freestanding (001)-oriented tetragonal HfO$_2$ (P42/nmc) thin film with a thickness of 6 cation layers, orientation given for a 3.6 × 3.6 × 5.2 Å bulk cell, each surface carrying 1 adsorbed H$_2$O per 25 Å² by r2SCAN on r2SCAN+rVV10 geometries (remark: not checked against measurements; the film left that phase as it relaxed, and what it became depends on the search; sensitive to the arrangement of H) => magnitude of the vacuum-level offset between the two faces 0.00 eV